Task: estimate the AM05 result for Na₂LiRhH₆ (#164) (-0.8% biaxial strain in the (0001) plane).
Answer: strain energy 0.420 meV per atom and direction-averaged in-plane stress σip (positive for tension) -0.488 GPa

Q: What does PET-OMAD-S (machine-learned potential) give for MgBeZn₂Se₄ (#160)?
A: The enthalpy of formation is -0.79 eV atom⁻¹.

Task: estimate the DFT-r2SCAN result for SrAg₂GaS₄ (#121).
Answer: near-Fermi-level density of states (DOS, window half-width ≈ 0.2 eV) 0.351 states/eV per atom

Q: What does DFT-HSE06 give for Na₂CuAg₃Cl₆ (#5)?
A: The calculated band-gap energy is 2.71 eV.

Q: What does DFT-PBEsol give for ZrGe₃Si₂N₈ (#166)?
A: The softest optical mode frequency at q = 0 (negative if unstable) is 78.20 1/cm.

Task: estimate the DFT-PBEsol result for Cd₇Sn₃ (#12).
Answer: volume per atom 22.9 Å^3/atom

Q: What does HISS give for GeS₂ (#152) (+1.5% biaxial strain in the (0001) plane) (remark: without LO-TO splitting)?
A: The maximum zone-center phonon frequency (no LO-TO splitting) is 440 1/cm.

Task: estimate the PET-OMat-S (machine-learned potential) result for Mn₂CdGe (#107).
Answer: enthalpy of formation 0.09 eV atom⁻¹

Q: What does DFT-PBEsol give for PbS₂ (#227)?
A: The softest optical mode frequency at q = 0 (negative if unstable) is 27.36 1/cm.

Q: What does DFT-PBEsol give for AlB₂P₂As (#44)?
A: The volume per atom is 14.9 Å^3/atom.

Task: estimate the DFT-PBEsol result for MnNi5 (Cmmm) (+3.38% shear strain between [100] and [010]).
Answer: near-Fermi-level density of states (DOS, window half-width ≈ 0.2 eV) 1.172 states/eV per atom, spin polarisation in the vicinity of the Fermi level -18.83 %, maximum spin magnetic moment on a single atom 3.030 Bohr magnetons, strain energy 5.615 meV per atom and shearing stress 4.992 GPa

Task: estimate the DFT-PBEsol result for LaAs2P (Pm).
Answer: enthalpy of formation -0.79 eV atom⁻¹

Q: What does SevenNet-l3i5 (machine-learned potential) give for MgCd₅ (#189)?
A: The volume per atom is 22.4 Å^3/atom.

Task: estimate the PET-MAD-S 1.6 (machine-learned potential) result for Tl₂SnZn₂Te₄ (#12).
Answer: softest optical mode frequency at q = 0 (negative if unstable) 24.45 1/cm

Task: estimate the mBEEF result for KCl₂ (#139).
Answer: enthalpy of formation -1.53 eV atom⁻¹

Task: estimate the HISS+SOC result for CdPbO3 (R-3).
Answer: effective mass of electrons 0.21 mₑ